We ran r2SCAN meta-GGA on In3AsO7 in C2221 and found that its theoretical density is 7.06 g/cc.